Crystal, Symmetry, Method, Remark, Result
TiNbCoSi2, C2/m, PET-OMat-S (machine-learned potential), -, modulus of rigidity (Hill average) 96.96 GPa; Young's modulus (Voigt–Reuss–Hill average) 247.6 GPa; maximum zone-centre vibrational frequency of the computational cell 459.7 cm⁻¹; VRH Poisson's ratio 0.277; polycrystalline longitudinal sound velocity 7.205 km/s; transverse elastic wave velocity in the polycrystal 4.003 km/s
Y2Sc4InGaC2, I4/mmm, r2SCAN, "doubtful: differences from other cells or methods may come from unequal k-meshes, smearings or other settings", modulus of rigidity (Hill average) 80.99 GPa; Young's modulus (Voigt–Reuss–Hill average) 189.9 GPa
AlNbO4, C2/c, SevenNet-0 (machine-learned potential), -, modulus of rigidity (Hill average) 93.00 GPa; Young's modulus (Voigt–Reuss–Hill average) 243.9 GPa; maximum zone-centre vibrational frequency of the computational cell 722.9 cm⁻¹; VRH Poisson's ratio 0.311; polycrystalline longitudinal sound velocity 8.077 km/s; transverse elastic wave velocity in the polycrystal 4.228 km/s
Ca2AlCrF10, P-1, SevenNet-0+D3(BJ) (machine-learned potential), -, modulus of rigidity (Hill average) 31.52 GPa; Young's modulus (Voigt–Reuss–Hill average) 78.82 GPa; maximum zone-centre vibrational frequency of the computational cell 663.7 cm⁻¹; mixing energy relative to CaCrF5 and CaAlF5 in the C2/c structure -1.877 meV/atom; VRH Poisson's ratio 0.250; polycrystalline longitudinal sound velocity 5.634 km/s
NbCo5, Cmmm, MACE-MPA-0 (machine-learned potential), -, modulus of rigidity (Hill average) 100.6 GPa; Young's modulus (Voigt–Reuss–Hill average) 259.3 GPa; VRH Poisson's ratio 0.289; polycrystalline longitudinal sound velocity 6.128 km/s; transverse elastic wave velocity in the polycrystal 3.339 km/s; Debye temperature from elastic constants 485.8 K
MnFe2CoNi2, P4mm, PET-OMat-S (machine-learned potential), -, modulus of rigidity (Hill average) 93.28 GPa; Young's modulus (Voigt–Reuss–Hill average) 227.3 GPa; elastic stiffness constant C11 296.1 GPa; elastic stiffness constant C12 -6.19 GPa; elastic stiffness constant C13 100.3 GPa; elastic stiffness constant C33 235.7 GPa
Co2ZrTi2Ge4, C2/m, PET-OMat-S (machine-learned potential), -, modulus of rigidity (Hill average) 60.45 GPa; Young's modulus (Voigt–Reuss–Hill average) 158.1 GPa; maximum zone-centre vibrational frequency of the computational cell 316.0 cm⁻¹; mixing energy relative to Co2Ti3Ge4 and Co2Zr3Ge4 in the C2/m structure -20.51 meV/atom; VRH Poisson's ratio 0.308; polycrystalline longitudinal sound velocity 5.516 km/s
Cu2HfSe3, C2/m, MACE-MPA-0 (machine-learned potential), -, modulus of rigidity (Hill average) 19.97 GPa; Young's modulus (Voigt–Reuss–Hill average) 51.65 GPa; VRH Poisson's ratio 0.293; polycrystalline longitudinal sound velocity 3.130 km/s; transverse elastic wave velocity in the polycrystal 1.693 km/s; Debye temperature from elastic constants 202.1 K
FrNa2SbS4, I-42m, PET-MAD-S 1.6 (machine-learned potential), -, modulus of rigidity (Hill average) 8.66 GPa; Young's modulus (Voigt–Reuss–Hill average) 23.07 GPa; elastic stiffness constant C11 43.12 GPa; elastic stiffness constant C12 21.70 GPa; elastic stiffness constant C13 14.19 GPa; elastic stiffness constant C33 27.38 GPa
Sr2LaMg3Pd6Hg3, F222, SevenNet-0 (machine-learned potential), -, modulus of rigidity (Hill average) 17.36 GPa; Young's modulus (Voigt–Reuss–Hill average) 47.93 GPa; maximum zone-centre vibrational frequency of the computational cell 223.5 cm⁻¹; mixing energy relative to SrMgPd2Hg and LaMgPd2Hg in the I-4m2 structure -1.162 meV/atom; VRH Poisson's ratio 0.381; polycrystalline longitudinal sound velocity 3.353 km/s
TiRu6Al5, Cmmm, PET-MAD-S 1.6 (machine-learned potential), -, modulus of rigidity (Hill average) 103.9 GPa; Young's modulus (Voigt–Reuss–Hill average) 265.4 GPa; VRH Poisson's ratio 0.277; polycrystalline longitudinal sound velocity 6.444 km/s; transverse elastic wave velocity in the polycrystal 3.578 km/s; Debye temperature from elastic constants 498.8 K
MnNiFe6Co6, Amm2, MACE-MPA-0 (machine-learned potential), -, modulus of rigidity (Hill average) 68.48 GPa; Young's modulus (Voigt–Reuss–Hill average) 182.8 GPa; maximum zone-centre vibrational frequency of the computational cell 287.6 cm⁻¹; mixing energy relative to MnFe3Co3 and NiFe3Co3 in the Fmm2 structure -13.40 meV/atom; VRH Poisson's ratio 0.334; polycrystalline longitudinal sound velocity 5.798 km/s